DFT results

According to r²SCAN+SOC, ZrNbSb in Pnma, no. 62 has a DOS within ~0.4 eV of E_F of 0.454 states/eV per atom.